DFT-PBE predicts that Na2LiS3 (Amm2, #38) (+2% biaxial strain in the (001) plane, other dimensions held) has a hole mass (harmonic mean over directions) of 0.931 m_e.